Simulation summary

crystal, space group, method, shear modulus [GPa], Young's modulus [GPa]
TiRu2Zn2, I4/mmm, r²SCAN, 63, 169
Mn2NbTiSi2, "Pmn21, orthorhombic", r²SCAN, 98, 240
AlLaSrGeO6, "F-43m, cubic", r²SCAN, 135, 331
Ru2GaGe, Fm-3m, r²SCAN, 88, 235
NiCo3Si4, "Pm, monoclinic", r²SCAN, 120, 298
tetragonal Tb2Ge2O7, -, r²SCAN, 60, 158
Al3CoTi2, "P4/mmm, tetragonal", r²SCAN, 88, 217
Ta3TiCd3TlO14, "R-3m, rhombohedral", r2SCAN+rVV10, 87, 225